DFT results

With GGA-PBEsol, we obtain for Ag1 Au3 In1 (C2/c, no. 15) (remark: doubtful: the k-mesh, or the interpolation on it, may be too coarse) a lattice constant a of 5.114 Å, a lattice constant b of 14.55 Å, a lattice constant c of 5.066 Å and a β of the conventional cell of 110.5 °.
Calculations on V<sub>Cr</sub><sup>0</sup> in Ba1 Cr1 F6 In1 (P3m1, no. 156) (54-atom supercell) with DD-r2SCANH (remark: doubtful: the run may have ended in a false, metastable or unconverged electronic or spin state) yield a calculated widest gap near the Fermi level of 3.096 eV, a calculated gap between filled and empty levels of 3.096 eV and a net spin moment of the cell of 14 μB.